Calculations on a Zn atom (neighbours O at 1.91, 1.95, 1.97 and 2.12 Å; nearest metal Zn at 2.82 Å) in amorphous 1:3:2 indium-gallium-zinc oxide (defect-free, quenched sample 6) with r2SCAN (remark: not checked against measurements; a learned potential made the glass) yield an initial-state ΔBE(Zn 1s) vs. the Zn mean in the defect-free film of 0.19 eV.

Calculations on a Zn atom (bonded to 4 O; 3.33 Å from the defect) at an O vacancy (charge +2; the missing O was bonded to 1 Ga and 2 Zn; nearest metals Zn at 1.9 Å, Ga at 2.4 Å, Zn at 2.4 Å, Ga at 2.7 Å and Zn at 2.8 Å) in non-crystalline Ga-Zn oxide of metal composition Ga:Zn = 1:1 with r2SCAN (remark: not checked against measurements; a learned potential made the glass; without the cell's charged background, about 0.2 eV higher per unit of positive charge; with the core hole its sign may differ) yield an initial-state ΔBE(Zn 1s) vs. the Zn mean in the defect-free film of -0.19 eV and an initial-state Zn 1s core-level binding energy shift relative to the same atom in the defect-free structure of -0.31 eV.

With r2SCAN, we obtain for a Zn atom (bonded to 4 O; 2.60 Å from the defect) at interstitial H (charge +1; as a hydroxyl; nearest metals Zn at 2.3 Å, Zn at 2.3 Å, Zn at 2.6 Å, Zn at 2.6 Å and Zn at 2.7 Å) in amorphous In-Zn oxide (In:Zn = 1:5) (remark: not checked against measurements; a learned potential made the glass; without the cell's charged background, about 0.2 eV higher per unit of positive charge; with the core hole its sign may differ) an initial-state ΔBE(Zn 1s) vs. the Zn mean in the defect-free film of -0.03 eV and an initial-state Zn 1s core-level binding energy shift relative to the same atom in the defect-free structure of -0.08 eV.

Calculations on a Zn atom (bonded to 4 O; 3.36 Å from the defect) at an O vacancy (charge 0; the missing O was bonded to 1 Ga and 3 Zn; nearest metals Zn at 1.5 Å, Zn at 1.6 Å, Zn at 1.6 Å, Ga at 2.6 Å and Zn at 3.2 Å) in non-crystalline Ga-Zn oxide of metal composition Ga:Zn = 1:5 with r2SCAN (remark: not checked against measurements; a learned potential made the glass; with the core hole its sign may differ) yield an initial-state ΔBE(Zn 1s) vs. the Zn mean in the defect-free film of -0.20 eV and an initial-state Zn 1s core-level binding energy shift relative to the same atom in the defect-free structure of -0.18 eV.

Calculations on a Zn atom (bonded to 4 O; 3.10 Å from the defect) at an O vacancy (charge +2; the missing O was bonded to 1 In and 3 Zn; nearest metals Zn at 2.2 Å, Zn at 2.4 Å, Zn at 2.4 Å, In at 2.6 Å and Zn at 3.1 Å) in non-crystalline In-Zn oxide of metal composition In:Zn = 1:3 with r2SCAN (remark: not checked against measurements; a learned potential made the glass; without the cell's charged background, about 0.2 eV higher per unit of positive charge; with the core hole its sign may differ) yield an initial-state ΔBE(Zn 1s) vs. the Zn mean in the defect-free film of -0.07 eV and an initial-state Zn 1s core-level binding energy shift relative to the same atom in the defect-free structure of 0.00 eV.

With r2SCAN, we obtain for a Zn atom (bonded to 4 O and 1 H; to 4 O without the defect; 2.11 Å from the defect) at interstitial H (charge -1; as H on metal; nearest metals Ga at 1.6 Å, Zn at 2.1 Å, Ga at 2.3 Å, Ga at 2.9 Å and Ga at 3.1 Å) in non-crystalline Ga-Zn oxide of metal composition Ga:Zn = 2:1 (remark: not checked against measurements; a learned potential made the glass; usually not the lowest form at this charge; includes a lasting rearrangement of the glass; without the cell's charged background, about 0.2 eV higher per unit of positive charge; with the core hole its sign may differ) an initial-state ΔBE(Zn 1s) vs. the Zn mean in the defect-free film of -0.05 eV and an initial-state Zn 1s core-level binding energy shift relative to the same atom in the defect-free structure of 0.12 eV.

With r2SCAN, we obtain for a Zn atom (bonded to 4 O; 3.24 Å from the defect) at an O vacancy holding two H (charge 0; as two H on metals; the missing O was bonded to 2 In and 2 Zn; nearest metals Zn at 1.8 Å, In at 2.2 Å, In at 2.4 Å, Zn at 2.6 Å and Ga at 3.3 Å) in amorphous 1:1:2 indium-gallium-zinc oxide (remark: not checked against measurements; a learned potential made the glass; with the core hole its sign may differ) an initial-state ΔBE(Zn 1s) vs. the Zn mean in the defect-free film of 0.43 eV and an initial-state Zn 1s core-level binding energy shift relative to the same atom in the defect-free structure of 0.02 eV.

Calculations on a Zn atom (bonded to 4 O; to 5 O without the defect; 2.35 Å from the defect) at an O vacancy holding one H (charge -1; as H on metal; the missing O was bonded to 3 In and 1 Zn; nearest metals In at 2.0 Å, In at 2.1 Å, Zn at 2.4 Å, Zn at 3.2 Å and Zn at 3.2 Å) in amorphous 2:1:3 indium-gallium-zinc oxide with r2SCAN (remark: not checked against measurements; a learned potential made the glass; it may ionize in a larger cell; metals trap two of the electrons, and in HSE06 such forms are almost never as stable as charge +1; includes a lasting rearrangement of the glass; without the cell's charged background, about 0.2 eV higher per unit of positive charge; with the core hole its sign may differ) yield an initial-state ΔBE(Zn 1s) vs. the Zn mean in the defect-free film of 0.02 eV and an initial-state Zn 1s core-level binding energy shift relative to the same atom in the defect-free structure of 0.11 eV.

With r2SCAN, we obtain for a Zn atom (bonded to 3 O; to 4 O without the defect; 2.06 Å from the defect) at an O vacancy (charge 0; the missing O was bonded to 3 Zn; nearest metals Zn at 1.6 Å, Zn at 1.7 Å, Zn at 2.1 Å, Zn at 3.0 Å and Zn at 3.0 Å) in amorphous In-Ga-Zn oxide (In:Ga:Zn = 1:1:4) (remark: not checked against measurements; a learned potential made the glass; with the core hole its sign may differ) an initial-state ΔBE(Zn 1s) vs. the Zn mean in the defect-free film of 0.60 eV and an initial-state Zn 1s core-level binding energy shift relative to the same atom in the defect-free structure of 1.01 eV.

With r2SCAN, we obtain for a Zn atom (neighbours O at 1.99, 2.00 and 2.02 Å; H at 1.67 Å; nearest metal Zn at 3.02 Å; 1.67 Å from the defect) at interstitial H (charge -1; as H on metal; nearest metals Zn at 1.7 Å, In at 2.0 Å, Zn at 2.5 Å, In at 3.1 Å and In at 3.3 Å) in non-crystalline In-Zn oxide of metal composition In:Zn = 2:1 (remark: not checked against measurements; a learned potential made the glass; usually not the lowest form at this charge; includes a lasting rearrangement of the glass; without the cell's charged background, about 0.2 eV higher per unit of positive charge; with the core hole its sign may differ) an initial-state ΔBE(Zn 1s) vs. the Zn mean in the defect-free film of 0.34 eV and an initial-state Zn 1s core-level binding energy shift relative to the same atom in the defect-free structure of 0.36 eV.

Calculations on a Zn atom (bonded to 4 O; to 5 O without the defect; 2.51 Å from the defect) at an O vacancy (charge +2; the missing O was bonded to 3 In and 2 Zn; nearest metals In at 2.3 Å, Zn at 2.5 Å, In at 2.5 Å, Zn at 2.5 Å and In at 2.6 Å) in amorphous In-Ga-Zn oxide (In:Ga:Zn = 4:1:1) with r2SCAN (remark: not checked against measurements; a learned potential made the glass; includes a lasting rearrangement of the glass; without the cell's charged background, about 0.2 eV higher per unit of positive charge; with the core hole its sign may differ) yield an initial-state ΔBE(Zn 1s) vs. the Zn mean in the defect-free film of 0.17 eV and an initial-state Zn 1s core-level binding energy shift relative to the same atom in the defect-free structure of 0.32 eV.

Calculations on a Zn atom (bonded to 4 O; 2.32 Å from the defect) at an O vacancy (charge +2; the missing O was bonded to 1 In, 1 Ga and 1 Zn; nearest metals Zn at 2.3 Å, In at 2.4 Å, Ga at 2.6 Å, In at 3.0 Å and In at 3.2 Å) in amorphous 2:3:1 indium-gallium-zinc oxide with r2SCAN (remark: not checked against measurements; a learned potential made the glass; includes a lasting rearrangement of the glass; without the cell's charged background, about 0.2 eV higher per unit of positive charge; with the core hole its sign may differ) yield an initial-state ΔBE(Zn 1s) vs. the Zn mean in the defect-free film of 0.52 eV and an initial-state Zn 1s core-level binding energy shift relative to the same atom in the defect-free structure of 0.69 eV.